[r2SCAN] P→Ru substitution (P in place of Ru) at the Σ3 (112)[1-10] symmetric tilt GB in CsCl-structure RuAl, solute at the Ru site with the most free volume, 1 atom per 0.87 nm² (remark: not checked against measurements; the host has moments that may be an artifact): E_seg relative to a substitutional site in bulk RuAl (negative if bound) = -0.40 eV